Calculated properties

With GW (G₀W₀@r2SCAN), we obtain for the ordered GeSe₀.₅Te₀.₅ (112̄0) surface (R3m, #160) (6.1 Å film) a calculated lowest direct bandgap of 1.756 eV.
With HSE06+BSE, we obtain for BaTiAsPO₈ (P3, #143) a binding energy of the lowest Q = 0 exciton of 1.188 eV, a lowest bright exciton energy of 3.880 eV, an onset of the high-absorption region (α ≥ 10/μm) of 3.810 eV, a reflectance at 589 nm of 11.70 % and an optical constant n at 589 nm of 2.040.
Calculations on Mg₅RhCu₄ (P4/mmm, #123) with r²SCAN yield an electronic density of states near the Fermi level (within about 0.4 eV) of 0.294 states/eV per atom.
With GGA-PBEsol, we obtain for a (010) surface slab of elemental gallium (about 12 Å thick, with In for the outermost Ga) (remark: doubtful) an electronic density of states near the Fermi level (within about 0.2 eV) of 0.409 states/eV per atom.
Calculations on Cd substituting for Al in Pt5AlSi (P4/mmm) (1 in 4) with HSE yield an electronic density of states near the Fermi level (within about 0.4 eV) of 0.347 states/eV per atom.
Calculations on V_Rh⁰ in RhPt₂ (I4/mmm, #139) (27-atom cell, Pt-rich) with TM (remark: doubtful: it includes the strain energy of another functional's geometry) yield a formation energy of 1.32 eV.
Calculations on CaIn2SnBi2 (Pmc21) with GGA-PBEsol yield an a of 4.603 Å, a cell parameter along the b axis of 10.79 Å, a c-axis lattice parameter of 7.134 Å, a ρ of 7.555 g cm⁻³, an average nearest-neighbor distance ⟨dNN⟩ of 3.135 Å and a closest atom–atom distance of 3.025 Å.
Calculations on As substituting for O in VOF2 (P21/c) (1 in 8) with r²SCAN yield a total spin moment ms of the cell of 11 μB and a maximum atom-resolved spin moment of 1.606 μB.
With r²SCAN, we obtain for Au_Ge in rutile germanium(IV) oxide (P4₂/mnm, #136) (1 in 8) (remark: doubtful) a substitution energy of 7.01 eV.
With GGA-PBEsol, we obtain for C_Al (4-fold site) in C2A (Ima2, #46) (1 in 8) a total spin moment ms of the cell of 1 μB and a maximum atom-resolved spin moment of 0.212 μB.
With SG4, we obtain for the Nb₂W₂Mo₃ (001) surface (C2/m, #12) (21.1 Å film) a calculated E_gap of 0.00 eV.
With r²SCAN, we obtain for Nb_Ta in HfTaC₂ (R3̄m, #166) (1 in 7) an electronic density of states near the Fermi level (within about 0.4 eV) of 0.263 states/eV per atom.